compound	space group	case	method	remark	result
gas-phase ion-pair formation e⁻ + Al2Me6 → AlMe3⁺ + AlMe3⁻ + e⁻	-	-	CCSD(T)//ωB97X-D3(BJ)	not checked against measurements	reaction threshold energy from thermochemistry at 0 K 9.85 eV
bare (100)-oriented silicon surface with asymmetric dimers in a primitive (2×2) pattern	-	N atom (in C9H24HfN3; bonded to 2 C and Hf; one of 2 alike) of the adsorbed product of the step Hf(NEtMe)4 → Hf(NEtMe)3* + NEtMe*, coverage 0.85 per nm²	PBEsol ΔSCF on r2SCAN+rVV10 geometries	its lab check passed, but had no case like this; the product may have lower forms	EB(N 1s) (adsorbate-free surface E_vac = 0, calibrated to one experimental line) 403.53 eV
amorphous InGaZnO₄	-	O atom (neighbours Ga at 2.04 Å (which has 5 O), In at 2.12 Å (6 O), In at 2.13 Å (5 O), In at 2.49 Å (5 O); 2.61 Å from the defect) at an O vacancy (charge +1; the missing O was bonded to 3 In and 1 Zn; nearest metals In at 2.1 Å, In at 2.3 Å, In at 2.4 Å, Zn at 2.4 Å and Zn at 3.0 Å)	r2SCAN	a learned potential made the glass; it may ionize in a larger cell; this form is never the stable one in HSE06	site-projected s spin magnetisation (PAW sphere) 0.010 electrons; p contribution to the atom's net spin in its projector augmented-wave (PAW) sphere 0.032 electrons
clean Ru(0001) surface	-	reaction Hf(MeCp)2Me(OMe) → C14H19HfO* + H* (by C-H scission; Hf(MeCp)2Me(OMe) = methoxo(methyl)bis(methylcyclopentadienyl)hafnium) at a full inhibitor layer of pyridine (bound by pyridine → pyridine*; 2.5 per nm²), 1.57 nm² cell, gas at 10 Pa	transition-state theory on r2SCAN+rVV10	not checked against measurements; the inhibitors move aside, over an unknown barrier; with estimated vibrations	Arrhenius activation energy of the reaction from the adsorbed state at 250 °C 1.04 eV; log₁₀ of the Arrhenius prefactor for the surface reaction starting from the adsorbed state, in s⁻¹, at 250 °C 10.5; log10 of the first-order rate constant for reaction of the adsorbed species, in s⁻¹, at 250 °C 0.4; log kb (base 10, backward reaction, s⁻¹) at 250 °C 0.0; base-10 logarithm of the reactive sticking coefficient, 250 °C -10.6
Os on W's site in free-standing monolayer 2H-WSe2	-	-	dielectric-dependent range-separated hybrid r2SCAN	-	lowest-energy charge state for a mid-gap Fermi level 0.00 e; most positive stable charge state 2 e; lowest accessible stable charge state q -1 e
amorphous SiO₂ surface bearing 4.1 OH groups per nm²	-	inhibitor layer of bis(dimethylamino)dimethylsilane (bound by SiMe2(NMe2)2 + H* → SiC4H12N* + C2H7N), 1.45 nm² cell	optB88-vdW//r2SCAN+rVV10	r2SCAN+rVV10 missed its lab check on layers' densities and losses; one patch of a glass that a learned potential made; the slab has a lower form	saturation density of molecules, until sites are exhausted or further molecules bind over 0.7 eV more weakly than the first 2.1 molecules per nm²
amorphous HfO2 with 6.7 OH per nm²	-	reaction [C4H9O3P]H* + MoCl5 → [C4H9O3P]MoCl4* + HCl at a full inhibitor layer of butylphosphonic acid (bound by BuPO3H2 + OH* → PC4H10O3* + H2O; 3.3 per nm²), less one molecule per cell,, 1.19 nm² cell	rev-vdW-DF2//r2SCAN+rVV10	not checked against measurements; one patch of a glass that a learned potential made	reaction energy including product desorption, relative to the separated reactants -0.08 eV
aqueous cleavage of the Ge-Ge bond of Ge(GeH3)(OH)2-GeH3 (a cluster model of germanium) by F⁻ with NH4⁺	-	3 further explicit waters, etchant at 1 mol/L, its parts already together, associative path	r2SCAN-D4/SMD//B3LYP-D4	this method missed its lab check; ωB97M-V's barriers for Ge and SiGe are far above those from measured etch rates	ΔG‡ at 25 °C (maximum rise in G from the reactants or any prior minimum) 104.4 kJ mol⁻¹; common logarithm of the transition-state theory (TST) rate per bond per second with 1 molar pre-associated etchant at 25 °C -5.5
zincblende gallium arsenide	F4̄3m, cubic	Ir dopant on a Ga site	r2SCAN with HSE06 band edges	-	ZPL (e⁻ capture at q = +1) 0.81 eV
LuNiB₄	Pbam, orthorhombic	r2SCAN structure, axes c < a < b	r2SCAN	-	ballistic-limit conductance per cross-sectional area, current crossing the (111) plane 0.540 ×10¹⁵ S/m²
Mo(110) slab with a p(2×1) array of O adatoms in threefold-coordinated hollows (½ monolayer)	-	C atom (bonded to O and Ru, and to 3 Mo of the surface) of intact adsorbed tricarbonyl(2,3-dimethylbutadiene)ruthenium, coverage 0.89 per nm²	r2SCAN on r2SCAN+rVV10 geometries	at best metastable, as a reacted form is lower	ground-state QTAIM charge of C 0.00 e; C Bader charge (core-hole state, incl. hole charge) -0.59 e; core-hole-induced increase in the adsorbate's Bader electron count (overestimates CT) 1.05
V_S in free-standing monolayer SnS (puckered)	-	-	HSE06	such values missed their lab check	(+1/0) donor level above the valence band 0.83 eV; (+1/0) donor level below the conduction band 1.40 eV; Fermi-level position of the +1/0 charge-state transition, with the vacuum level as zero -4.38 eV; (0/-1) acceptor level above the valence band 1.88 eV; (0/-1) acceptor level below the conduction band 0.35 eV; Fermi-level position of the 0/-1 charge-state transition, with the vacuum level as zero -3.33 eV
Ti(CH3C(CH2)CH3)(N(CH3)2)2Cl adsorbed on Al-terminated γ-TiAl(110)	-	-	optB88-vdW//rev-vdW-DF2	the same calculation in rev-vdW-DF2 missed its lab check; some starts fell apart, so it may be short-lived	formation energy referenced to solid Ti and gas-phase CH₄, NH₃, HCl and H₂ 2.21 eV
capture of a free electron by vapor-phase GaCl(NH₂)₂ with dissociation to GaCl(NH₂)⁻ + NH₂	-	-	CCSD(T)//ωB97X-D3(BJ)	not checked against measurements	reaction threshold energy from thermochemistry at 0 K 1.52 eV
B31 nickel monosilicide	-	diffusion of Ni-site Nb via Ni vacancies, path: the lowest for long-range travel along one line	PBEsol	a rival form or path lies close; not checked against measurements	migration volume ΔVm = ∂Em/∂P 4.4 Å³; strain derivative of the migration barrier for biaxial strain in the (001) plane (tensile positive) -142 meV/%; slope of the hopping barrier versus tensile strain for uniaxial loading along [100] -163 meV/%
monoclinic ZrO2	P21/c	N on O's site next to a vacancy of O, charge 0, spin 1/2, on the O site with 4 Zr at a mean 2.21 Å and the O site with 3 Zr at a mean 2.09 Å, about C1 symmetry, nucleus: Zr with 6 O at 2.04 to 2.27 Å, with the most spin	PBEsol on HSE06 geometries	-	local spin population from Voronoi analysis 0.277 electrons